{"formula": "CaMgIn", "sg": "I4/mmm", "case": "Cd substituting for Mg, 1 in 10", "xc": "r²SCAN+SOC", "substitution energy [eV]": -0.1}
{"formula": "Sc4 Zn1 Zr1", "sg": "P4/mmm", "case": "Au at the Zn position, 1 in 4", "xc": "LDA", "remark": "doubtful: it includes the strain energy of another functional's geometry", "substitution energy [eV]": -0.8}
{"formula": "tetragonal trizinc diphosphide", "case": "Ti at the Zn position (site 1 of 3), 1 in 24", "xc": "vdW-DF-cx", "remark": "doubtful: it includes the strain energy of another functional's geometry", "substitution energy [eV]": -0.3}
{"formula": "Al1 Cr3 Hf2", "sg": "R3̄m", "case": "Ge at the Al position, 1 in 4", "xc": "PET-OMAD-S (machine-learned potential)", "substitution energy [eV]": -0.7}